crystal; symmetry; lab value; method; remark; result
InSc4Te4Y3; I4mm; -; r²SCAN+rVV10; doubtful: it includes the strain energy of another functional's geometry; energy of mixing from YScTe and InScTe in the P4/nmm structure 58.45 meV/atom
AlPSSi; P3m1; -; rev-vdW-DF2; without LO-TO splitting; highest zone-center phonon frequency 518 cm⁻¹
copper sesquioxide; Fdd2; -; WC; -; formation energy -0.5 eV per atom
zinc monoxide; P63mc; "ZnO (wurtzite, P63mc): electronic permittivity 3.72 (low temperature); ZnO (zincite, P63mc): refractive index 2.013 (at 589 nm)"; DFT-r2SCAN; doubtful; "mean electronic relative permittivity 4.466; long-wavelength refractive index (mean over directions) 2.113"